Simulation summary

crystal  space group  system  theory  remark  result
ordered Cd0.25Zn0.75Te  Cm, No. 8  (010) facet, film 6.5 angstroms in thickness  HSE06  -  calculated direct band gap 2.520 eV
Ca3Mg2In3  Immm  (010) surface, 12.3 Å film  r2SCAN  -  calculated bandgap 0.00 eV
BaAl2Te4  P4/nbm, No. 125  (100) facet, film 4.2 angstroms in thickness  LDA  -  electron affinity χ 3.46 eV
NaIn2I3  Immm, No. 71  -  PET-OMat-S (machine-learned potential)  -  average volume per atom 40.9 Å³/atom
Ti4RhCo  P4/mmm, No. 123  (101) facet, film 11.4 angstroms in thickness  LDA  -  density of electronic states g(E) within roughly 0.2 eV on either side of the Fermi level 0.979 states/eV per atom; maximum spin magnetic moment on a single atom 0.002 μB
SiSe2  Ibam  Sn substituting for Si, 6.25% Sn  HSE06+D3  -  a-axis lattice constant 5.909 Å; b lattice parameter 10.42 Å; lattice parameter c 5.907 Å; average distance from the dopant site to its 4 nearest neighbors 2.513 Å; ΔV/V (per-atom volumes) 1.225 %
Zr3Ni4Bi2Sb2  I-42m, No. 121  -  r2SCAN  -  CBM effective mass 0.52 m_e
VNi7  Fm-3m  neutral Ni vacancy (next to 12 Ni), 32-atom cell  PBEsol  -  density of electronic states g(E) within roughly 0.4 eV on either side of the Fermi level 1.326 states/eV per atom; spin polarisation near the Fermi level -29.09 %; net spin magnetic moment per cell 7.587 μB; maximum spin magnetic moment on a single atom 0.793 μB
SnBiSe  P3m1  neutral Bi vacancy (next to 3 Bi and 3 Se), 24-atom cell, from the pure elements  rVV10  -  defect formation enthalpy ΔHf 1.50 eV
KHgTlTe  F-43m, No. 216  (110) facet, film 11.3 angstroms in thickness  PET-MAD-S 1.6 (machine-learned potential)  doubtful: the cells may differ in a second way, such as a distortion that only some of them made, so their differences needn't come from the stated change  surface formation energy 0.16 J m⁻²
Co3Sn2Se2  R-3m, No. 166  -  PBEsol+DMFT  -  largest long-lived d-shell local moment in the paramagnetic state 0.236 μB; maximum short-time (τ = 0) d-shell moment 1.391 μB
Ti5NbIr6  Immm, No. 71  neutral Ir vacancy (next to 5 Ir, 2 Nb and 6 Ti), 24-atom supercell, referenced to the pure elements  MACE-MPA-0 (machine-learned potential)  -  defect formation enthalpy ΔHf 2.82 eV